Calculations on Si-site Ge (Ge_Si) in Si2N2O (space group Cmc21) (in its lowest form at each charge) with HSE06 (remark: not checked against measurements) yield a lowest principal elastic dipole moment at charge 0 (positive sign: defect expands the lattice) of 3.0 eV, an intermediate principal elastic dipole component, charge 0 (sign convention: positive = expansive) of 4.2 eV and a P_1 in the 0 charge state (elastic dipole principal values ordered P_1 ≥ P_2 ≥ P_3, positive for dilatation of the crystal) of 4.6 eV.
With HSE06, we obtain for C on Si's site next to interstitial N in diamond cubic Si (space group Fd-3m) (in its lowest form at each charge) a lowest diagonal component of the elastic dipole tensor in its principal axes, for charge state +1 and a Fermi level at the valence band edge (positive if it swells the crystal) of -23.2 eV, an elastic dipole P_mid (intermediate eigenvalue, positive for outward expansion of the crystal), charge +1, E_F = VBM of -10.5 eV and a highest elastic dipole principal value for the defect with charge +1, Fermi level at the top of the valence band (expansion positive) of -0.5 eV.